LAK on r²SCAN geometries predicts that an O atom (bonded to 1 In, 1 Ga and 1 Zn; 3.05 Å from the defect) at interstitial H (charge -1; as H on metal; nearest metals Ga at 1.8 Å, In at 1.9 Å, Ga at 2.7 Å, Zn at 3.0 Å and In at 3.1 Å) in amorphous InGaZnO4 (remark: such values missed their lab check; a learned potential made the glass; usually not the lowest form at this charge) has a quadrupole coupling C_Q of ¹⁷O of 5.73 MHz.